Calculations on Ni5Cu in P4/mmm with RPA@PBEsol (remark: doubtful: it includes the strain energy of another functional's geometry) yield an E_f of -0.02 eV atom⁻¹.

Calculations on CrCo2Ni9 intermetallic in P4/mmm, #123 with HISS yield a theoretical energy band gap of 0.00 eV.